First-principles data

Within r²SCAN+rVV10, a (10-10)-oriented surface of hexagonal Ti2CoGa3 in P63/mmc, no. 194 (8.7 Å thick film) is found to have a D(E) averaged from about 0.2 eV below to about 0.2 eV above E_F of 0.544 states/eV per atom, a spin polarisation near the Fermi level of 4.00 % and a maximum local spin moment of 1.038 μ_B.